Calculated properties

skutterudite Ru4LaSb12; PBEsol; atomic volume: 23.4 Å³/atom
MgSbTe2I (space group C2/m); PET-OMAD-S (machine-learned potential); atomic volume: 31.7 Å³/atom